DFT results

a-InGaZnO4 (low density, 5.24 g/cc), Zn atom (bonded to 4 O; to 5 O without the defect; 2.61 Å from the defect) at an O vacancy holding one H (charge -1; as H on metal; the missing O was bonded to 2 In and 2 Zn; nearest metals In at 1.5 Å, In at 2.1 Å, Zn at 2.5 Å, Zn at 2.6 Å and Ga at 3.9 Å) by r2SCAN meta-GGA (remark: not checked against measurements; a learned potential made the glass; metals trap two of the electrons, and in HSE06 such forms are almost never as stable as charge +1; without the cell's charged background, about 0.2 eV higher per unit of positive charge; with the core hole its sign may differ) -> initial-state Zn 1s core-level binding energy shift relative to the Zn average in the defect-free film 0.48 eV, defect-induced initial-state shift in the Zn 1s binding energy of the same atom 0.06 eV
model SiOCH: methylated a-SiO2, 2.8 Si-CH3 nm⁻², 1.4 OH nm⁻², reaction O-[C3H9Si]* + Ru(dmpd)2 → O-Ru(dmpd)* + [C3H9Si]dmpd (Ru(dmpd)2 = bis(2,4-dimethylpentadienyl)ruthenium) at a full inhibitor layer of (dimethylamino)trimethylsilane (bound by SiMe3(NMe2) + H* → SiC3H9* + C2H7N; 0.7 per nm²), supercell area of 1.45 nm² by rev-vdW-DF2//r2SCAN+rVV10 (remark: not checked against measurements; from a constrained structure, not a true saddle; one patch of a glass that a learned potential made; the slab may have a lower form) -> ΔE‡ relative to the separated reactants 2.34 eV, ETS − EIS, with the adsorbed state as initial state (IS) 2.96 eV